Computed values

When Tl2TeCl4Br2 in I4/m, no. 87 is calculated with DFT-PBEsol, the mean electron mass is 0.72 m_e.
We ran SCAN on the (11-20) surface of AgAlSe2 (silver aluminium diselenide) in R-3m, no. 166 (5.6-Å-thick slab) and found that its ionization energy is 5.8 eV.
We ran DFT-r2SCAN on a W_V⁰ center (site 2 of 6) in V14WMo in Cmmm, no. 65 (32 atoms/cell) and found that its mean outward shift of the defect site's first shell of neighbours is 0.019 Å and its largest shift of a host atom is 0.041 Å.
When Cd4GaP7 in P1, no. 1 (middle impurity pair) is calculated with DFT-r2SCAN, the calculated widest gap near the Fermi level is 0.335 eV and the calculated gap between filled and empty levels is 0.335 eV.
When Zr4NiGa in P4/mcc, no. 124 is calculated with DFT-PBEsol, the energy of formation is -0.4 eV/atom.
When Ca4GeTe3Se2 in P1 is calculated with revTPSS (remark: doubtful: it includes the strain energy of another functional's geometry), the energy of mixing from Ca4GeSe5 and Ca4GeTe5 in the I4 structure is 23.38 meV/atom.
When AgInSn in F-43m, no. 216 is calculated with DFT-r2SCAN, the density of states within about 0.2 eV of the Fermi level is 0.378 states/eV per atom and the mean Fermi velocity is 12.06 10⁵ m/s.
We ran r2SCAN+SOC on a neutral Y vacancy (site 1 of 2) in Y6InTe5 in C2/m (36-atom cell) and found that its density of states within about 0.4 eV of the Fermi level is 0.357 states/eV per atom.
We ran MACE-MPA-0 (machine-learned potential) on a neutral Y vacancy (site 4 of 4) in Y6ScInN8 in P2/m (32-atom cell, from the pure elements) and found that its defect formation energy is 7.3 eV.
We ran DFT-r2SCAN on a neutral Ti-on-Al antisite (next to 8 Al, 1 Ti and 3 W) in TiWAl6 in C2/m (24-atom cell) and found that its density of states within about 0.4 eV of the Fermi level is 0.385 states/eV per atom.
We ran HISS on the (10-11) surface of GeSi5 in R32 (11.1 Å film, hydrogen-capped) and found that its electron affinity is 3.2 eV.
When a Mg_Al center (site 2 of 2) in SrAl2Te4 in P4/nbm, no. 125 (1 of 8 replaced) is calculated with vdW-DF (remark: doubtful: it includes the strain energy of another functional's geometry), the substitution energy is 0.3 eV.